| compound | symmetry | functional | result |
|---|---|---|---|
| Mn2FeGeN | P4/mmm | r2SCAN meta-GGA | real dielectric function ε1(633 nm) -1.0; imaginary part of the dielectric function at 633 nm 19 |
| RhTa3S6 | P6322 | r2SCAN meta-GGA | DOS at EF 0.33 per eV per atom |
| Mg3Ir4Sn | Pmmm | r2SCAN meta-GGA | DOS at EF 0.28 per eV per atom |
| Mg6Rh5Ir | Immm | r2SCAN meta-GGA | L* 78; CIE a* 3; colour coordinate b* 4; CIELAB chroma C* 5 |
| Sr2Mg6In3 | P-62m | r2SCAN meta-GGA | wavelength at the reflectance minimum 550 nm; minimum reflectance of the dip 55 % |
| Pd12CuGa3 | P4/mmm | r2SCAN meta-GGA | mean Bader charge on palladium atoms -0.20 e; mean Bader charge on copper atoms 0.32 e; mean Bader charge on gallium atoms 0.70 e |
| C16H24Mn2N2O10 | P-1 | r2SCAN+rVV10 | electron band mass 4.40 mₑ |
| CaCo2O2(PO4)2 | Fddd | r2SCAN+U | N_3d(EF) of Ca in states/(eV·Ca atom) 0.008; N_3d(EF) of Co in states/(eV·Co atom) 0.29; N_3p(EF) of P in states/(eV·P atom) 0.004; N_2p(EF) of O in states/(eV·O atom) 0.25 |
| La3Ni2Ag4 | C2/m | r2SCAN meta-GGA | optical reflectivity R at 450 nm 54 %; optical reflectivity R at 550 nm 54 %; optical reflectivity R at 633 nm 57 %; optical reflectivity R at 650 nm 58 % |
| Y2Cu2Ag | Cmmm | r2SCAN meta-GGA | electric field gradient Vzz at Ag -9.42 ×10²¹ V/m²; η of the EFG at Ag 0.41 |
| Zr4NiPt | I422 | r2SCAN meta-GGA | 4d orbital population per Zr atom (occupied states) 3.1; centre of gravity of the occupied Zr 4d states with respect to the Fermi energy -1.55 eV; 3d orbital population per Ni atom (occupied states) 8.8; centre of gravity of the occupied Ni 3d states with respect to the Fermi energy -2.14 eV; 5d orbital population per Pt atom (occupied states) 8.8; centre of gravity of the occupied Pt 5d states with respect to the Fermi energy -4.44 eV |
| Zr3MnRh2 | P4/mmm | r2SCAN meta-GGA | DOS at EF 0.72 per eV per atom |